- Si dangling bond (backed by two Si and one Ge) with added H near the interface of HfO2/SiO2 on Si0.5Ge0.5(001) strained to Si, 0.6 Å into the Si0.5Ge0.5 from interface 4, the lower (001) face of Si0.5Ge0.5 against SiO2: r²SCAN (remark: one site in one model; a lower structure may be missing; the same calculation in HSE06 missed its lab check) binding energy (positive if bound) relative to interstitial H 6.7 Å into the Si0.5Ge0.5 (Fermi level at mid-gap of Si0.5Ge0.5) 2.19 eV, binding energy (positive if bound) relative to interstitial H 6.7 Å into the Si0.5Ge0.5 (Fermi level at the CBM of Si0.5Ge0.5) 1.77 eV